With r2SCAN+rVV10//rev-vdW-DF2, we obtain for the reaction Ni(tmeda)Cl2(g) + 6 [AlH(CH3)2]2(g) → NiAl3(s) + 7 Al(CH3)3(g) + 2 Al(CH3)2Cl(g) + CH3N(CH3)CH2CH2NCH2(g) + 13/2 H2(g) (tmeda: tetramethylethylenediamine) (remark: this method missed its lab check, putting depositions too far uphill) a reaction energy without zero-point or thermal corrections of 2.97 eV, a reaction free energy at 200 °C with each gas at 1 bar of -4.68 eV, a reaction free energy at 300 °C with each gas at 1 bar of -6.11 eV and a reaction free energy at 400 °C with each gas at 1 bar of -7.54 eV. Calculations on the reaction WCl6(g) + (CH3)3CNH2(g) → W(s) + CH3CCH(g) + HCN(g) + 6 HCl(g) with RPBE//rev-vdW-DF2 (remark: this method missed its lab check, putting depositions too far uphill) yield a reaction energy without zero-point or thermal corrections of 5.59 eV, a reaction free energy at 200 °C with each gas at 1 bar of 0.53 eV, a reaction free energy at 300 °C with each gas at 1 bar of -0.35 eV and a reaction free energy at 400 °C with each gas at 1 bar of -1.24 eV. Calculations on the reaction Cu(hfac)2(g) + 14 (CH3)2NNH2(g) → Cu(s) + 14 CH3NCH2(g) + 6 HCN(g) + 4 CO(g) + 13 H2(g) + 4 N2(g) + 12 HF(g) (hfac: hexafluoroacetylacetonate) with r2SCAN+rVV10//rev-vdW-DF2 (remark: this method missed its lab check, putting depositions too far uphill) yield a reaction energy without zero-point or thermal corrections of 16.18 eV, a reaction free energy at 200 °C with each gas at 1 bar of -16.35 eV, a reaction free energy at 300 °C with each gas at 1 bar of -22.01 eV and a reaction free energy at 400 °C with each gas at 1 bar of -27.72 eV. Calculations on the reaction MoCp2Cl2(g) + 5/3 O2(g) → Mo(s) + 4/3 CpH(g) + 10/3 CO(g) + 2 HCl(g) with r2SCAN+rVV10//rev-vdW-DF2 (remark: this method missed its lab check, putting depositions too far uphill) yield a reaction energy without zero-point or thermal corrections of -1.19 eV, a reaction free energy at 200 °C with each gas at 1 bar of -4.70 eV, a reaction free energy at 300 °C with each gas at 1 bar of -5.34 eV and a reaction free energy at 400 °C with each gas at 1 bar of -5.98 eV. Calculations on the reaction Ni(EtCp)2(g) + 5 CH3CH2OH(g) → Ni(s) + 5 CH3CHO(g) + 7 C2H4(g) with RPBE//rev-vdW-DF2 (remark: this method missed its lab check, putting depositions too far uphill) yield a reaction energy without zero-point or thermal corrections of 3.84 eV, a reaction free energy at 200 °C with each gas at 1 bar of -1.78 eV, a reaction free energy at 300 °C with each gas at 1 bar of -2.77 eV and a reaction free energy at 400 °C with each gas at 1 bar of -3.76 eV. With RPBE//rev-vdW-DF2, we obtain for the reaction Pt(MeCp)(CH3)3(g) + 3/8 CH3OH(g) → Pt(s) + cyclo[C(CH2)CHCHCHCH](g) + 3/2 C2H2(g) + 3/8 CO(g) + 17/4 H2(g) (remark: this method missed its lab check, putting depositions too far uphill) a reaction energy without zero-point or thermal corrections of 5.04 eV, a reaction free energy at 200 °C with each gas at 1 bar of 0.53 eV, a reaction free energy at 300 °C with each gas at 1 bar of -0.20 eV and a reaction free energy at 400 °C with each gas at 1 bar of -0.94 eV. Calculations on the heterogeneous reaction Rh(CH2CHCH2)(CO)2(gas) + 4 O2(gas) → Rh(solid) + 5 CO2(gas) + 5/2 H2(gas) with r2SCAN+rVV10//rev-vdW-DF2 (remark: this method missed its lab check, putting depositions too far uphill) yield a reaction energy without zero-point or thermal corrections of -16.86 eV, a reaction free energy at 200 °C with each gas at 1 bar of -18.18 eV, a reaction free energy at 300 °C with each gas at 1 bar of -18.40 eV and a reaction free energy at 400 °C with each gas at 1 bar of -18.62 eV. Calculations on the reaction Ti(CH3)2Cp2(g) + 2 SiH3CH3(g) → TiSi2(s) + 2 CpH(g) + 4 CH4(g) with RPBE//rev-vdW-DF2 (remark: this method missed its lab check, putting depositions too far uphill) yield a reaction energy without zero-point or thermal corrections of -2.54 eV, a reaction free energy at 200 °C with each gas at 1 bar of -4.05 eV, a reaction free energy at 300 °C with each gas at 1 bar of -4.42 eV and a reaction free energy at 400 °C with each gas at 1 bar of -4.77 eV.